First-principles data

| compound | symmetry | system | theory | remark | result |
|---|---|---|---|---|---|
| zirconium nitride (ZrN) | Fm-3m | under uniaxial tension along [211], all other stress components relaxed | DFT-PBEsol | - | true stress at 1% elongation 3.54 GPa; true stress at 2.5% elongation 8.72 GPa; true stress at 5% elongation 16.8 GPa; true stress at 7.5% elongation 24.1 GPa; true stress at 10% elongation 30.0 GPa; true stress at 12.5% elongation 34.2 GPa |
| tungsten (W) | Im-3m | ordered alloy with Te substituting for 1 of 16 W atoms, charge-neutral W15Te cell with Pm-3m symmetry, uniaxial tensile loading along [100], all other stress components relaxed to zero | DFT-r2SCAN | - | true stress at 1% elongation 3.16 GPa; true stress at 2.5% elongation 7.42 GPa; true stress at 5% elongation 13.4 GPa; true stress at 7.5% elongation 18.5 GPa; true stress at 10% elongation 22.2 GPa; true stress at 12.5% elongation 24.2 GPa |
| ruthenium (Ru) | P63/mmc | ordered alloy with Sb substituting for 1 of 16 Ru atoms, P-6m2 Ru15Sb cell, zero net charge, [0001] tensile loading, transverse and shear stresses relaxed | DFT-r2SCAN | run without spin, though a magnetic state lies lower at the highest stress | true stress at 10.9% elongation 33.4 GPa; true stress at 12.5% elongation 32.4 GPa |
| molybdenum (Mo) | Im-3m | ordered alloy with Rh substituting for 1 of 16 Mo atoms, charge-neutral Mo15Rh cell with Pm-3m symmetry, uniaxial tensile loading along [100], all other stress components relaxed to zero | DFT-PBEsol | - | true stress at 12.5% elongation 23.1 GPa; true stress at 15% elongation 20.6 GPa |
| gallium antimonide (GaSb) | F-43m | [111] tensile test under a steady hydrostatic tensile preload of 2 GPa, otherwise free to deform, stress and strain zeroed after preloading | DFT-r2SCAN | - | true stress at 13.8% elongation 7.56 GPa; true stress at 15% elongation 7.52 GPa; true stress at 15.6% elongation 7.36 GPa; true stress at 16.2% elongation 7.19 GPa; true stress at 17.5% elongation 6.74 GPa |
| titanium nitride (TiN) | Fm-3m | ordered alloy with Al substituting for 1 of 8 Ti atoms, neutral Ti7AlN8 cell of symmetry Fm-3m, in tension along [100], other stresses relaxed | DFT-PBEsol | - | true stress at 1% elongation 5.44 GPa; true stress at 2.5% elongation 12.3 GPa; true stress at 5% elongation 21.3 GPa; true stress at 7.5% elongation 27.7 GPa; true stress at 10% elongation 32.1 GPa; true stress at 12.5% elongation 34.1 GPa |